Sr2MnO4 [I4/mmm] | DFT (PBEsol) (remark: doubtful) | me*: 0.38 m_0